We ran ωB97X-D3(BJ) on the transition state of the gas-phase protolysis TiCp(OH)2Cl + H2O → TiCp(OH)3 + HCl (on the singlet potential energy surface) and found that its breaking Ti–Cl bond length is 3.19 Å, its Ti-Cl Mayer bond order (breaking bond) is 0.28, its breaking H–O bond length is 1.05 Å, its H-O Mayer bond order (breaking bond) is 0.70, its bond-forming Ti···O distance is 2.06 Å and its Mayer bond order (MBO) of the Ti–O bond being formed is 0.59.